Relaxed structures from a DFT study of AlMe2(OiPr) adsorbed on fluorinated rutile TiO2(110), with 5.2 terminal F and 5.2 bridging F per nm²

They can include metastable forms and reference structures, such as a clean host or a free molecule. Learned potentials proposed many of the starting structures, and made any amorphous part.

A slab (AlC5F12H25O73Ti36), relaxed in r2SCAN+rVV10 with the first 54 atoms held:
152
Lattice="10.9719 0 0 3.3121 10.4601 0 0 0 35" pbc="T T F"
H 0.694 0.504 5
H 3.074 2.247 5
H 5.455 3.991 5
H 7.835 5.734 5
H 10.216 7.477 5
H 12.597 9.221 5
H 6.2 1.511 5.433
O 2.484 1.582 5.391
O 4.865 3.325 5.391
H 8.581 3.255 5.433
H 10.962 4.998 5.433
O 7.245 5.068 5.391
H 2.371 6.741 5.433
O 9.626 6.812 5.391
H 4.751 8.485 5.433
O 12.007 8.555 5.391
H 7.132 10.228 5.433
O 3.415 10.299 5.391
O 6.676 0.872 6.001
O 9.057 2.615 6.001
O 11.438 4.358 6.001
O 2.846 6.102 6.001
O 5.227 7.845 6.001
O 7.608 9.588 6.001
Ti 0 0 7.27
Ti 5.486 0 7.27
O 9.032 0.152 7.27
O 4.321 1.591 7.27
Ti 2.381 1.743 7.27
Ti 7.867 1.743 7.27
O 11.413 1.895 7.27
O 6.701 3.335 7.27
Ti 4.761 3.487 7.27
Ti 10.247 3.487 7.27
O 2.821 3.639 7.27
O 9.082 5.078 7.27
Ti 1.656 5.23 7.27
Ti 7.142 5.23 7.27
O 5.202 5.382 7.27
O 11.463 6.821 7.27
Ti 4.037 6.973 7.27
Ti 9.523 6.973 7.27
O 7.583 7.125 7.27
O 2.871 8.565 7.27
Ti 6.417 8.717 7.27
Ti 11.903 8.717 7.27
O 9.963 8.869 7.27
O 5.252 10.308 7.27
O 6.676 0.872 8.538
O 9.057 2.615 8.538
O 11.438 4.358 8.538
O 2.846 6.102 8.538
O 5.227 7.845 8.538
O 7.608 9.588 8.538
O 2.4 1.733 9.287
O 4.784 3.474 9.286
O 7.168 5.22 9.297
O 9.542 6.959 9.294
O 11.929 8.706 9.291
O 3.333 10.449 9.285
O 8.607 0.706 10.518
Ti 1.158 0.816 10.527
Ti 6.69 0.85 10.474
O 4.743 0.997 10.536
O 11.005 2.465 10.524
Ti 3.601 2.64 10.482
O 7.122 2.735 10.539
O 2.431 4.216 10.513
O 9.524 4.485 10.546
O 4.808 5.954 10.522
Ti 2.852 6.102 10.473
Ti 8.334 6.087 10.521
O 11.918 6.248 10.536
O 7.177 7.691 10.536
Ti 5.241 7.814 10.506
O 3.322 7.987 10.541
O 9.545 9.426 10.522
Ti 7.615 9.593 10.507
O 5.689 9.724 10.549
Ti 9.08 2.615 10.587
Ti 11.44 4.327 10.585
Ti 10.71 7.806 10.611
Ti 13.053 9.552 10.577
Ti 5.981 4.332 10.654
O 0.013 0.03 11.832
O 2.369 1.756 11.84
O 4.767 3.475 11.819
O 7.185 5.2 11.849
O 9.555 6.933 11.844
O 11.915 8.714 11.828
O 6.642 0.81 12.492
O 9.033 2.555 12.499
O 11.517 4.379 12.498
O 2.929 6.119 12.489
O 5.265 7.821 12.526
O 7.631 9.556 12.526
Ti 7.919 1.691 13.554
Ti 1.696 5.185 13.557
Ti 2.477 1.677 13.679
Ti 6.523 8.586 13.683
O 9.029 0.144 13.788
O 4.324 1.548 13.805
O 6.709 3.279 13.76
O 2.84 3.646 13.808
O 5.213 5.38 13.8
O 11.525 6.811 13.76
Ti 4.125 6.866 13.757
O 7.62 7.087 13.775
O 2.914 8.538 13.803
O 9.965 8.864 13.801
O 5.277 10.303 13.779
Ti 8.886 10.351 13.76
Ti 4.772 3.45 13.939
Ti 7.263 5.087 13.903
Ti 9.625 6.817 13.9
Ti 11.938 8.698 13.942
Ti 3.362 10.341 13.869
O 11.37 2.022 13.959
O 9.182 4.944 14.018
Ti 10.417 3.277 14.743
F 6.645 0.838 15.006
F 2.905 6.131 15.003
F 5.275 7.842 15.026
F 7.61 9.549 15.029
F 8.748 2.495 15.155
F 11.668 4.649 15.157
F 10.971 0.006 15.645
F 2.352 1.748 15.698
F 4.807 3.44 15.699
F 7.058 5.215 15.661
F 9.571 7.034 15.658
F 11.919 8.703 15.7
O 10.842 2.748 16.52
H 8.858 4.657 16.777
H 2.534 4.658 17.052
Al 1.594 2.241 17.216
H 8.088 2.234 17.346
H 10.393 5.227 17.476
C 9.561 4.535 17.603
C 10.041 3.11 17.726
H 9.345 1.071 17.817
C 2.432 3.894 17.825
C 8.961 2.078 17.975
H 4.063 10.388 18.003
H 3.444 3.67 18.175
C 1.411 0.703 18.394
H 2.396 0.243 18.534
H 10.769 3.053 18.544
H 9.019 4.811 18.509
H 1.904 4.352 18.667
H 8.647 2.165 19.017
H 1.057 0.975 19.392

A slab (AlC5F12H25O73Ti36), relaxed in r2SCAN+rVV10 with the first 54 atoms held:
152
Lattice="10.9719 0 0 3.3121 10.4601 0 0 0 35" pbc="T T F"
H 0.694 0.504 5
H 3.074 2.247 5
H 5.455 3.991 5
H 7.835 5.734 5
H 10.216 7.477 5
H 12.597 9.221 5
H 6.2 1.511 5.433
O 2.484 1.582 5.391
O 4.865 3.325 5.391
H 8.581 3.255 5.433
H 10.962 4.998 5.433
O 7.245 5.068 5.391
H 2.371 6.741 5.433
O 9.626 6.812 5.391
H 4.751 8.485 5.433
O 12.007 8.555 5.391
H 7.132 10.228 5.433
O 3.415 10.299 5.391
O 6.676 0.872 6.001
O 9.057 2.615 6.001
O 11.438 4.358 6.001
O 2.846 6.102 6.001
O 5.227 7.845 6.001
O 7.608 9.588 6.001
Ti 0 0 7.27
Ti 5.486 0 7.27
O 9.032 0.152 7.27
O 4.321 1.591 7.27
Ti 2.381 1.743 7.27
Ti 7.867 1.743 7.27
O 11.413 1.895 7.27
O 6.701 3.335 7.27
Ti 4.761 3.487 7.27
Ti 10.247 3.487 7.27
O 2.821 3.639 7.27
O 9.082 5.078 7.27
Ti 1.656 5.23 7.27
Ti 7.142 5.23 7.27
O 5.202 5.382 7.27
O 11.463 6.821 7.27
Ti 4.037 6.973 7.27
Ti 9.523 6.973 7.27
O 7.583 7.125 7.27
O 2.871 8.565 7.27
Ti 6.417 8.717 7.27
Ti 11.903 8.717 7.27
O 9.963 8.869 7.27
O 5.252 10.308 7.27
O 6.676 0.872 8.538
O 9.057 2.615 8.538
O 11.438 4.358 8.538
O 2.846 6.102 8.538
O 5.227 7.845 8.538
O 7.608 9.588 8.538
O 2.407 1.729 9.289
O 4.785 3.471 9.293
O 7.167 5.22 9.286
O 9.541 6.963 9.289
O 11.923 8.706 9.283
O 3.335 10.444 9.287
O 8.641 0.733 10.524
O 4.762 0.998 10.546
O 11.019 2.471 10.515
Ti 3.6 2.62 10.523
Ti 9.083 2.603 10.473
O 7.156 2.757 10.549
O 2.416 4.205 10.529
Ti 11.442 4.357 10.507
O 9.533 4.504 10.535
O 4.787 5.939 10.515
Ti 2.878 6.085 10.506
Ti 8.321 6.089 10.49
O 11.9 6.235 10.548
O 7.164 7.685 10.53
Ti 5.233 7.843 10.471
Ti 10.789 7.867 10.528
O 3.299 7.969 10.537
O 9.554 9.435 10.521
Ti 1.241 0.873 10.599
Ti 6.678 0.855 10.583
Ti 5.979 4.335 10.649
Ti 7.649 9.582 10.588
Ti 13.153 9.622 10.577
O 5.681 9.708 10.556
O 0.01 0.003 11.817
O 2.419 1.725 11.832
O 4.784 3.457 11.84
O 7.165 5.231 11.82
O 9.534 6.992 11.846
O 11.893 8.719 11.825
O 6.729 0.859 12.504
O 9.154 2.648 12.486
O 11.473 4.332 12.527
O 2.871 6.061 12.526
O 5.182 7.758 12.482
O 7.623 9.543 12.527
Ti 7.917 1.681 13.526
Ti 6.454 8.662 13.525
O 6.764 3.314 13.734
Ti 1.752 5.105 13.683
Ti 9.571 6.885 13.696
O 5.247 10.254 13.705
O 9.064 0.163 13.756
O 11.439 1.907 13.817
Ti 10.336 3.379 13.772
O 2.856 3.603 13.793
O 9.143 5.077 13.826
O 5.205 5.368 13.826
O 11.478 6.802 13.785
Ti 4.116 6.863 13.77
O 7.577 7.115 13.801
O 2.894 8.518 13.805
O 4.425 1.472 13.945
Ti 2.499 1.612 13.885
Ti 4.87 3.349 13.907
Ti 7.196 5.206 13.931
Ti 12.002 8.65 13.871
O 9.889 8.948 13.912
Ti 3.337 10.416 13.93
Ti 8.909 10.272 14.571
F 9.1 2.63 14.995
F 11.486 4.354 15.035
F 2.841 6.063 15.032
F 5.199 7.817 14.991
F 6.922 1.095 15.086
F 7.223 9.489 15.09
F 11.893 8.761 15.639
F 2.391 1.656 15.655
F 4.843 3.466 15.678
F 7.182 5.144 15.687
F 9.552 7.114 15.705
F 3.351 10.441 15.687
O 9.162 9.782 16.417
H 5.094 1.26 16.494
H 6.679 7.616 17.129
C 5.4 0.492 17.221
Al 9.254 8.034 17.21
H 7.445 1.191 17.397
H 6.701 10.178 17.486
C 7.51 7.391 17.802
H 7.566 6.3 17.87
C 6.575 1.006 18.024
C 4.19 0.169 18.068
H 11.595 8.645 18.134
H 11.2 6.958 18.424
C 10.783 7.971 18.412
H 3.819 1.108 18.482
H 6.288 1.941 18.507
H 6.846 0.283 18.794
H 7.237 7.756 18.795
H 7.763 9.969 18.895
H 10.49 8.196 19.442

A slab (AlC5F12H25O73Ti36), relaxed in r2SCAN+rVV10 with the first 54 atoms held:
152
Lattice="10.9719 0 0 3.3121 10.4601 0 0 0 35" pbc="T T F"
H 0.694 0.504 5
H 3.074 2.247 5
H 5.455 3.991 5
H 7.835 5.734 5
H 10.216 7.477 5
H 12.597 9.221 5
H 6.2 1.511 5.433
O 2.484 1.582 5.391
O 4.865 3.325 5.391
H 8.581 3.255 5.433
H 10.962 4.998 5.433
O 7.245 5.068 5.391
H 2.371 6.741 5.433
O 9.626 6.812 5.391
H 4.751 8.485 5.433
O 12.007 8.555 5.391
H 7.132 10.228 5.433
O 3.415 10.299 5.391
O 6.676 0.872 6.001
O 9.057 2.615 6.001
O 11.438 4.358 6.001
O 2.846 6.102 6.001
O 5.227 7.845 6.001
O 7.608 9.588 6.001
Ti 0 0 7.27
Ti 5.486 0 7.27
O 9.032 0.152 7.27
O 4.321 1.591 7.27
Ti 2.381 1.743 7.27
Ti 7.867 1.743 7.27
O 11.413 1.895 7.27
O 6.701 3.335 7.27
Ti 4.761 3.487 7.27
Ti 10.247 3.487 7.27
O 2.821 3.639 7.27
O 9.082 5.078 7.27
Ti 1.656 5.23 7.27
Ti 7.142 5.23 7.27
O 5.202 5.382 7.27
O 11.463 6.821 7.27
Ti 4.037 6.973 7.27
Ti 9.523 6.973 7.27
O 7.583 7.125 7.27
O 2.871 8.565 7.27
Ti 6.417 8.717 7.27
Ti 11.903 8.717 7.27
O 9.963 8.869 7.27
O 5.252 10.308 7.27
O 6.676 0.872 8.538
O 9.057 2.615 8.538
O 11.438 4.358 8.538
O 2.846 6.102 8.538
O 5.227 7.845 8.538
O 7.608 9.588 8.538
O 2.397 1.733 9.294
O 4.783 3.481 9.291
O 7.162 5.219 9.285
O 9.543 6.962 9.288
O 11.923 8.709 9.286
O 3.334 10.456 9.297
O 8.606 0.707 10.526
Ti 1.196 0.849 10.521
Ti 6.681 0.864 10.474
O 4.745 0.998 10.535
O 11 2.469 10.533
O 7.12 2.735 10.532
O 2.431 4.219 10.523
O 9.522 4.491 10.538
O 4.806 5.96 10.528
Ti 2.868 6.08 10.473
Ti 8.29 6.059 10.528
O 11.914 6.248 10.527
O 7.176 7.692 10.536
Ti 5.221 7.843 10.506
Ti 10.766 7.835 10.482
O 3.317 7.991 10.535
O 9.543 9.424 10.523
Ti 7.633 9.569 10.507
O 5.688 9.724 10.548
Ti 3.554 2.594 10.61
Ti 9.084 2.611 10.587
Ti 5.926 4.301 10.577
Ti 11.428 4.343 10.585
Ti 13.098 9.594 10.654
O 10.972 0.028 11.849
O 2.368 1.764 11.844
O 4.779 3.477 11.828
O 7.191 5.211 11.832
O 9.547 6.937 11.841
O 11.91 8.704 11.819
O 6.633 0.821 12.492
O 9.02 2.574 12.499
O 11.508 4.39 12.499
O 2.915 6.139 12.489
O 5.242 7.853 12.526
O 7.61 9.585 12.526
Ti 7.855 1.778 13.553
Ti 12.62 5.251 13.556
Ti 9.511 7.055 13.68
Ti 6.347 8.826 13.683
Ti 5.431 0.085 13.76
O 9.004 0.144 13.766
O 4.34 1.563 13.795
O 6.716 3.303 13.781
O 2.853 3.67 13.766
O 5.212 5.4 13.809
O 11.498 6.806 13.802
Ti 3.985 7.058 13.757
O 7.608 7.119 13.785
O 2.896 8.545 13.794
O 9.946 8.854 13.811
O 5.249 10.324 13.77
Ti 10.895 0.127 13.903
Ti 2.285 1.857 13.9
Ti 4.777 3.494 13.942
Ti 7.066 5.282 13.871
Ti 11.895 8.707 13.939
O 11.338 2 14.023
O 9.213 4.968 13.956
Ti 10.122 3.68 14.74
F 6.656 0.824 15.005
F 2.912 6.12 15.003
F 5.259 7.864 15.025
F 7.592 9.574 15.029
F 8.871 2.327 15.154
F 11.806 4.462 15.157
F 7.174 5.189 15.646
F 2.479 1.733 15.657
F 4.781 3.467 15.699
F 9.546 6.911 15.698
F 11.9 8.736 15.699
F 3.3 10.349 15.661
O 9.747 4.243 16.518
H 10.972 1.777 16.775
H 12.373 6.205 17.056
Al 9.785 6.039 17.217
H 8.428 1.769 17.343
H 1.003 3.07 17.477
C 11.065 2.484 17.602
C 9.85 3.369 17.724
H 7.696 3.318 17.812
C 11.613 6.337 17.828
C 8.541 2.649 17.971
H 7.324 5.931 18.001
H 11.704 7.369 18.181
C 8.261 6.33 18.392
H 11.165 1.884 18.508
H 10.013 4.081 18.542
H 8.118 7.407 18.527
H 11.889 5.694 18.67
H 8.528 2.324 19.014
H 8.414 5.913 19.392

A slab (AlC5F12H25O73Ti36), relaxed in r2SCAN+rVV10 with the first 54 atoms held:
152
Lattice="10.9719 0 0 3.3121 10.4601 0 0 0 35" pbc="T T F"
H 0.694 0.504 5
H 3.074 2.247 5
H 5.455 3.991 5
H 7.835 5.734 5
H 10.216 7.477 5
H 12.597 9.221 5
H 6.2 1.511 5.433
O 2.484 1.582 5.391
O 4.865 3.325 5.391
H 8.581 3.255 5.433
H 10.962 4.998 5.433
O 7.245 5.068 5.391
H 2.371 6.741 5.433
O 9.626 6.812 5.391
H 4.751 8.485 5.433
O 12.007 8.555 5.391
H 7.132 10.228 5.433
O 3.415 10.299 5.391
O 6.676 0.872 6.001
O 9.057 2.615 6.001
O 11.438 4.358 6.001
O 2.846 6.102 6.001
O 5.227 7.845 6.001
O 7.608 9.588 6.001
Ti 0 0 7.27
Ti 5.486 0 7.27
O 9.032 0.152 7.27
O 4.321 1.591 7.27
Ti 2.381 1.743 7.27
Ti 7.867 1.743 7.27
O 11.413 1.895 7.27
O 6.701 3.335 7.27
Ti 4.761 3.487 7.27
Ti 10.247 3.487 7.27
O 2.821 3.639 7.27
O 9.082 5.078 7.27
Ti 1.656 5.23 7.27
Ti 7.142 5.23 7.27
O 5.202 5.382 7.27
O 11.463 6.821 7.27
Ti 4.037 6.973 7.27
Ti 9.523 6.973 7.27
O 7.583 7.125 7.27
O 2.871 8.565 7.27
Ti 6.417 8.717 7.27
Ti 11.903 8.717 7.27
O 9.963 8.869 7.27
O 5.252 10.308 7.27
O 6.676 0.872 8.538
O 9.057 2.615 8.538
O 11.438 4.358 8.538
O 2.846 6.102 8.538
O 5.227 7.845 8.538
O 7.608 9.588 8.538
O 2.402 1.737 9.291
O 4.78 3.476 9.291
O 7.165 5.225 9.297
O 9.542 6.963 9.292
O 11.927 8.712 9.297
O 3.332 10.45 9.287
O 8.62 0.724 10.542
Ti 1.147 0.817 10.531
Ti 6.689 0.85 10.489
O 4.757 1.004 10.541
O 11.006 2.466 10.533
Ti 3.605 2.62 10.489
Ti 9.06 2.613 10.481
O 7.14 2.745 10.55
O 2.41 4.206 10.536
Ti 11.454 4.336 10.486
O 9.523 4.489 10.545
O 4.791 5.952 10.535
Ti 2.849 6.101 10.484
Ti 8.331 6.08 10.545
O 11.902 6.231 10.546
O 7.172 7.699 10.541
Ti 5.242 7.824 10.482
O 3.309 7.974 10.547
O 9.551 9.44 10.533
Ti 7.611 9.588 10.489
O 5.691 9.721 10.544
Ti 5.97 4.35 10.646
Ti 10.698 7.811 10.588
Ti 13.06 9.544 10.599
O 2.405 1.729 11.839
O 4.772 3.48 11.828
O 7.161 5.219 11.835
O 9.542 6.969 11.831
O 11.916 8.706 11.837
O 3.334 10.458 11.823
O 6.678 0.853 12.526
O 9.083 2.612 12.518
O 11.452 4.349 12.526
O 2.862 6.089 12.525
O 5.237 7.83 12.516
O 7.634 9.588 12.528
Ti 2.422 1.699 13.691
Ti 7.921 1.676 13.682
Ti 10.296 3.431 13.721
Ti 1.705 5.175 13.71
Ti 4.095 6.906 13.716
Ti 6.474 8.652 13.689
O 9.033 0.166 13.775
O 4.352 1.562 13.823
O 11.423 1.917 13.791
O 6.731 3.299 13.815
O 2.811 3.645 13.788
O 9.117 5.042 13.816
O 5.205 5.403 13.785
O 11.5 6.79 13.814
O 7.578 7.134 13.781
O 2.907 8.534 13.815
O 9.962 8.89 13.806
O 5.287 10.277 13.799
Ti 8.848 10.398 13.759
Ti 4.805 3.428 13.921
Ti 7.189 5.176 13.932
Ti 9.566 6.925 13.906
Ti 11.956 8.668 13.928
Ti 3.366 10.409 13.909
F 6.726 0.863 15.019
F 9.075 2.594 15.02
F 11.457 4.347 15.032
F 2.868 6.083 15.028
F 5.247 7.839 15.021
F 7.609 9.546 15.025
F 10.956 0.04 15.667
F 2.39 1.725 15.679
F 4.727 3.572 15.673
F 7.138 5.247 15.686
F 9.513 6.995 15.664
F 11.909 8.743 15.684
O 4.619 1.042 17.115
H 9.98 9.771 17.061
H 7.177 1.811 17.282
Al 2.947 1.455 17.36
H 5.361 9.515 17.368
H 3.136 3.961 17.774
H 8.603 9.084 17.937
C 9.402 9.825 17.985
C 5.262 10.344 18.072
H 0.897 0.135 18.201
C 5.512 0.762 18.171
C 6.597 1.833 18.205
H 6.15 2.823 18.307
C 2.604 3.166 18.3
H 1.531 3.373 18.299
H 10.066 9.573 18.814
H 7.272 1.66 19.046
H 5.701 10.063 19.031
H 4.975 0.79 19.136
H 2.955 3.113 19.332

A slab (AlC5F12H25O73Ti36), relaxed in r2SCAN+rVV10 with the first 54 atoms held:
152
Lattice="10.9719 0 0 3.3121 10.4601 0 0 0 35" pbc="T T F"
H 0.694 0.504 5
H 3.074 2.247 5
H 5.455 3.991 5
H 7.835 5.734 5
H 10.216 7.477 5
H 12.597 9.221 5
H 6.2 1.511 5.433
O 2.484 1.582 5.391
O 4.865 3.325 5.391
H 8.581 3.255 5.433
H 10.962 4.998 5.433
O 7.245 5.068 5.391
H 2.371 6.741 5.433
O 9.626 6.812 5.391
H 4.751 8.485 5.433
O 12.007 8.555 5.391
H 7.132 10.228 5.433
O 3.415 10.299 5.391
O 6.676 0.872 6.001
O 9.057 2.615 6.001
O 11.438 4.358 6.001
O 2.846 6.102 6.001
O 5.227 7.845 6.001
O 7.608 9.588 6.001
Ti 0 0 7.27
Ti 5.486 0 7.27
O 9.032 0.152 7.27
O 4.321 1.591 7.27
Ti 2.381 1.743 7.27
Ti 7.867 1.743 7.27
O 11.413 1.895 7.27
O 6.701 3.335 7.27
Ti 4.761 3.487 7.27
Ti 10.247 3.487 7.27
O 2.821 3.639 7.27
O 9.082 5.078 7.27
Ti 1.656 5.23 7.27
Ti 7.142 5.23 7.27
O 5.202 5.382 7.27
O 11.463 6.821 7.27
Ti 4.037 6.973 7.27
Ti 9.523 6.973 7.27
O 7.583 7.125 7.27
O 2.871 8.565 7.27
Ti 6.417 8.717 7.27
Ti 11.903 8.717 7.27
O 9.963 8.869 7.27
O 5.252 10.308 7.27
O 6.676 0.872 8.538
O 9.057 2.615 8.538
O 11.438 4.358 8.538
O 2.846 6.102 8.538
O 5.227 7.845 8.538
O 7.608 9.588 8.538
O 2.411 1.726 9.301
O 4.789 3.472 9.306
O 7.167 5.212 9.316
O 9.55 6.956 9.315
O 11.926 8.698 9.306
O 3.335 10.438 9.302
Ti 1.216 0.854 10.436
O 8.629 0.713 10.529
Ti 6.688 0.863 10.48
O 11.013 2.451 10.506
Ti 9.08 2.591 10.476
Ti 3.675 2.667 10.529
O 2.42 4.201 10.529
Ti 11.461 4.334 10.475
O 4.797 5.946 10.537
Ti 2.861 6.094 10.478
Ti 8.359 6.082 10.526
O 7.176 7.692 10.535
Ti 5.247 7.827 10.481
O 9.559 9.434 10.539
Ti 13.031 9.518 10.532
Ti 7.628 9.571 10.48
O 4.754 1.003 10.56
O 7.149 2.744 10.572
O 9.528 4.481 10.57
O 11.902 6.224 10.574
O 3.313 7.982 10.56
O 5.688 9.724 10.56
Ti 6.013 4.375 10.664
Ti 10.696 7.804 10.661
O 4.772 3.474 11.845
O 11.929 8.713 11.845
O 0.018 0.036 11.858
O 2.354 1.747 11.852
O 7.163 5.225 11.855
O 9.535 6.965 11.854
O 6.71 0.836 12.528
O 9.135 2.554 12.536
O 11.48 4.269 12.533
O 2.888 6.072 12.525
O 5.253 7.808 12.526
O 7.646 9.56 12.523
Ti 2.497 1.717 13.657
Ti 7.887 1.718 13.728
Ti 10.225 3.523 13.716
Ti 1.685 5.213 13.709
Ti 4.091 6.917 13.725
Ti 6.438 8.702 13.717
Ti 3.318 10.353 13.664
Ti 8.85 10.4 13.719
O 4.359 1.534 13.821
O 6.752 3.277 13.802
O 9.133 5.026 13.808
O 5.208 5.375 13.846
O 11.514 6.763 13.794
O 7.59 7.127 13.83
O 2.929 8.521 13.828
O 9.983 8.872 13.838
O 5.294 10.267 13.785
O 9.061 0.142 13.863
O 2.835 3.619 13.851
Ti 9.539 6.964 13.942
Ti 4.803 3.458 13.986
Ti 7.161 5.218 13.952
Ti 11.932 8.677 13.987
O 11.425 1.89 14.179
F 6.699 0.85 15.044
F 11.463 4.371 15.047
F 2.867 6.075 15.04
F 5.254 7.83 15.043
F 7.629 9.566 15.039
F 9.051 2.61 15.053
F 4.803 3.427 15.742
F 7.194 5.181 15.708
F 9.568 6.935 15.701
F 11.951 8.651 15.74
F 2.389 1.636 15.757
F 3.446 10.44 15.777
Al 0.685 1.592 16.014
H 5.772 9.681 17.09
H 1.874 4.387 17.237
H 10.364 5.034 17.23
H 4.282 0.974 17.348
O 10.99 2.392 17.292
H 8.178 9.845 17.839
C 4.149 0.172 18.077
C 6.037 10.096 18.065
C 1.711 3.876 18.19
H 9.22 4.082 18.189
C 10.232 4.488 18.166
H 1.999 0.418 18.312
H 2.426 3.054 18.269
C 11.253 3.373 18.287
H 5.9 9.299 18.798
H 1.923 4.588 18.99
H 10.341 5.196 18.989
H 4.412 0.572 19.058
H 11.119 2.872 19.254

A slab (AlC5F12H25O73Ti36, net moment 1.5 μB), relaxed in r2SCAN+rVV10 with the first 54 atoms held:
152
Lattice="10.9719 0 0 3.3121 10.4601 0 0 0 35" pbc="T T F"
H 0.694 0.504 5
H 3.074 2.247 5
H 5.455 3.991 5
H 7.835 5.734 5
H 10.216 7.477 5
H 12.597 9.221 5
H 6.2 1.511 5.433
O 2.484 1.582 5.391
O 4.865 3.325 5.391
H 8.581 3.255 5.433
H 10.962 4.998 5.433
O 7.245 5.068 5.391
H 2.371 6.741 5.433
O 9.626 6.812 5.391
H 4.751 8.485 5.433
O 12.007 8.555 5.391
H 7.132 10.228 5.433
O 3.415 10.299 5.391
O 6.676 0.872 6.001
O 9.057 2.615 6.001
O 11.438 4.358 6.001
O 2.846 6.102 6.001
O 5.227 7.845 6.001
O 7.608 9.588 6.001
Ti 0 0 7.27
Ti 5.486 0 7.27
O 9.032 0.152 7.27
O 4.321 1.591 7.27
Ti 2.381 1.743 7.27
Ti 7.867 1.743 7.27
O 11.413 1.895 7.27
O 6.701 3.335 7.27
Ti 4.761 3.487 7.27
Ti 10.247 3.487 7.27
O 2.821 3.639 7.27
O 9.082 5.078 7.27
Ti 1.656 5.23 7.27
Ti 7.142 5.23 7.27
O 5.202 5.382 7.27
O 11.463 6.821 7.27
Ti 4.037 6.973 7.27
Ti 9.523 6.973 7.27
O 7.583 7.125 7.27
O 2.871 8.565 7.27
Ti 6.417 8.717 7.27
Ti 11.903 8.717 7.27
O 9.963 8.869 7.27
O 5.252 10.308 7.27
O 6.676 0.872 8.538
O 9.057 2.615 8.538
O 11.438 4.358 8.538
O 2.846 6.102 8.538
O 5.227 7.845 8.538
O 7.608 9.588 8.538
O 2.401 1.736 9.295
O 4.782 3.477 9.294
O 7.164 5.224 9.304
O 9.541 6.963 9.297
O 11.925 8.711 9.303
O 3.33 10.449 9.291
O 8.62 0.724 10.544
Ti 1.147 0.818 10.52
Ti 6.691 0.852 10.48
O 4.757 1.005 10.543
O 11.006 2.465 10.534
Ti 3.614 2.628 10.486
Ti 9.061 2.613 10.474
O 2.411 4.206 10.538
Ti 11.454 4.338 10.478
O 9.523 4.489 10.547
O 4.791 5.952 10.537
Ti 2.851 6.101 10.476
O 11.902 6.231 10.549
O 7.171 7.699 10.543
Ti 5.243 7.825 10.475
O 3.309 7.975 10.549
O 9.551 9.441 10.536
Ti 7.611 9.59 10.48
O 5.69 9.722 10.546
O 7.14 2.746 10.552
Ti 5.979 4.357 10.645
Ti 8.337 6.085 10.551
Ti 10.702 7.816 10.583
Ti 13.062 9.545 10.611
O 2.404 1.73 11.84
O 4.772 3.479 11.831
O 7.161 5.22 11.842
O 9.541 6.969 11.835
O 11.916 8.707 11.844
O 3.334 10.459 11.828
O 6.681 0.854 12.528
O 9.083 2.61 12.522
O 11.451 4.348 12.528
O 2.864 6.09 12.527
O 5.236 7.83 12.52
O 7.633 9.586 12.528
Ti 2.416 1.704 13.672
Ti 7.921 1.679 13.686
Ti 10.29 3.44 13.718
Ti 1.702 5.178 13.707
Ti 4.091 6.91 13.715
Ti 6.472 8.654 13.687
Ti 8.847 10.402 13.747
O 9.035 0.167 13.785
O 4.35 1.56 13.822
O 11.425 1.916 13.8
O 6.73 3.299 13.819
O 2.811 3.645 13.791
O 9.117 5.04 13.819
O 5.205 5.401 13.795
O 11.5 6.79 13.817
O 7.577 7.133 13.786
O 2.907 8.534 13.82
O 9.963 8.889 13.809
O 5.289 10.281 13.805
Ti 4.803 3.429 13.914
Ti 7.185 5.179 13.937
Ti 9.565 6.93 13.904
Ti 11.955 8.67 13.931
Ti 3.366 10.414 13.91
F 6.72 0.862 15.022
F 9.074 2.595 15.025
F 11.458 4.348 15.036
F 2.866 6.083 15.032
F 5.247 7.842 15.025
F 7.609 9.55 15.026
F 10.97 0.031 15.675
F 2.401 1.739 15.698
F 4.722 3.546 15.676
F 7.14 5.243 15.694
F 9.514 6.992 15.665
F 11.908 8.741 15.69
H 9.919 9.664 17.043
O 4.629 1.008 17.161
Al 2.986 1.512 17.344
H 7.216 1.669 17.316
H 5.348 9.607 17.434
H 3.21 3.985 17.796
H 8.527 9.007 17.914
C 9.353 9.717 17.973
C 5.244 10.439 18.13
H 0.893 0.296 18.213
C 5.521 0.668 18.202
C 6.645 1.698 18.245
C 2.663 3.206 18.331
H 1.595 3.425 18.337
H 6.239 2.702 18.369
H 10.014 9.418 18.79
H 7.318 1.481 19.077
H 5.674 10.201 19.102
H 4.992 0.698 19.17
H 3.03 3.125 19.355
